AuScF4 (R-3m)
functional: DFT (PBEsol)
m_e*: 0.65 m0